Task: estimate the r2SCAN+rVV10 result for polar orthorhombic (Pca21) ZrO2 with C on 1.56% of the anion sites and compensating vacancies on 1.56% of the O sites (stress-free, Zr32CO62 cell).
Answer: mean Born effective charge of Zr 5.36 e, mean Born effective charge of O -2.71 e and mean Born effective charge of C -3.53 e